Simulation summary

| Formula | Case | Functional | Remark | Result |
|---|---|---|---|---|
| interstitial oxygen in low-density amorphous InGaZnO₄ (5.53 g/cm³) | at a site where it rests at charge 0 as a peroxide ion, with O bonded to In at 2.29 Å, In at 2.29 Å, and O bonded to In at 2.12 Å, In at 2.22 Å, In at 2.31 Å | DFT (r2SCAN) | a learned potential made the glass; not checked against measurements, and a related check on crystals missed; a single hole may be bound too weakly; one site in one model | effective correlation energy U -0.12 eV |
| interstitial H near the interface of SiO2 on the polar faces of 4H-SiC | 1.2 Å into the amorphous SiO2 from interface 1, the Si face, (0001), of 4H-SiC against SiO2, bonded to 1 C at charge +2, bonded to 1 Si at charge -1 | hybrid DFT (HSE06) | one site in one model; includes a wider rearrangement of the stack; this method missed its lab check | effective correlation energy U (charge +1) 2.03 eV; effective correlation energy U (charge 0) 1.13 eV |